## Ca2HfTiO6 [P21/c]
r2SCAN results
total magnetic moment per atom: 0.00 μB/atom

## As₄Pd₄Zr₃ [P-43m, #215]
r²SCAN+rVV10 results
total magnetic moment per atom: 0.00 μB/atom

## AgH₂Li₂ [I4/mmm, #139]
r2SCAN results
total magnetic moment per atom: 0.00 μB/atom

## cinnabar-type HgO
r2SCAN results
total magnetic moment per atom: 0.00 μB/atom

## Ca₂Cu₂Mg [Immm, #71]
BEEF-vdW results
total magnetic moment per atom: 0.00 μB/atom

## B₃ClK₄O₁₂Si₃ [P-43n, #218]
r²SCAN+rVV10 results
total magnetic moment per atom: 0.00 μB/atom

## Al₄C₄CaTh [P-3m1, #164]
r2SCAN results
total magnetic moment per atom: 0.00 μB/atom

## Th3Ge3BH2 [P-62m]
r2SCAN results
total magnetic moment per atom: 0.00 μB/atom